Formula & Functional & Remark & Electron barrier from the first layer into the second [eV] \\
\hline
junction between PbTiO3 and YScO3 grown on SrTiO3(001) & a dielectric-dependent hybrid + spin-orbit coupling & this method failed a lab check: barrier for electrons & 3.26 \\